uncovered (111) face of iridium, intact adsorbed Hf(NMe2)4, coverage 0.98 per nm²
functional: r2SCAN on r2SCAN+rVV10 geometries
work function with the adsorbate: 3.99 eV

uncovered (0001) face of ruthenium, adsorbed product of the step MoCl4* → MoCl3* + Cl* (earlier: MoCl5 dissociates at its bond to Cl), coverage 0.99 per nm²
functional: r2SCAN on r2SCAN+rVV10 geometries
remark: the product may have lower forms
work function with the adsorbate: 4.81 eV

bare Mo(110), adsorbed product of the step HfCl4 → HfCl3* + Cl*, coverage 0.89 per nm²
functional: r2SCAN on r2SCAN+rVV10 geometries
remark: the product may have lower forms
work function with the adsorbate: 4.71 eV